Computed values

Formula & Case & Theory & Remark & Slab LUMO energy vs. vacuum after reaction, with any gas-phase product removed [eV] \\
\hline
H/Si(111) at a coverage of one H on every top-layer Si atom & etch step (*Si)SiHF2 + HCl(g) → *SiH + SiHClF2(g) (HCl breaking the last Si-Si back bond), periodic slab with a lateral area of 1.15 nm² & HSE06-D3(BJ)//r2SCAN+rVV10 & its k-points omit Γ, so the gap may be too wide & -3.47 \\